DFT results

- InCl in Cmcm, (001) surface, 13.4 Å film: rSCAN ionisation energy 5.21 eV
- CuPt-ordered Ga2PAs in R3m, (11-20) surface, 6.0 Å film: HSE06@PBE ionisation energy 5.58 eV
- AuAsP$_2$Se$_7$ in C2, ultrathin sheet, 1 ML: PBE+D3(BJ) (remark: doubtful) ionisation energy 4.86 eV
- germanium monosulfide (GeS), ultrathin sheet: HSE06 ionisation energy 4.73 eV
- GeSb2Se2Te2 in R3m, sheet, 1 layer: PW91 (remark: doubtful) ionisation energy 5.76 eV
- W3S5Te in Cm, sheet, 2 layers: PBE+D3(BJ) (remark: doubtful) ionisation energy 4.30 eV
- KLaTiO$_4$ in P4/nmm, (100) slab, thickness t = 5.7 Å: PBEsol ionisation energy 4.30 eV
- TiSiC$_2$ in P3m1, (11-20) slab, thickness t = 6.5 Å: LDA ionisation energy 4.54 eV
- orthorhombic magnesium silicon nitride, (010) slab, thickness t = 16.2 Å: LDA ionisation energy 5.77 eV
- Ga$_3$AlAs$_2$P$_2$ in Cm, (010) slab, thickness t = 3.9 Å: PBEsol ionisation energy 5.50 eV
- GaAl$_4$As$_5$ in I-4, (100) slab, thickness t = 4.5 Å: PBE+D3 ionisation energy 4.63 eV
- rock-salt BaO in Fm-3m, (110) surface, 11.9 Å film: r2SCAN+D3(BJ) ionisation energy 2.76 eV; vs observed: BaO (Fm-3m): ionisation energy = 5 eV (photoemission threshold)